Computed values

* HfGeSi<sub>4</sub>N<sub>8</sub> (space group Pm): HSE06@PBE calculated VBM–CBM gap 4.13 eV
* InScLi<sub>2</sub>O<sub>4</sub>(100) (space group I-4m2), thickness t = 4.2 Å: HSE06 calculated VBM–CBM gap 3.78 eV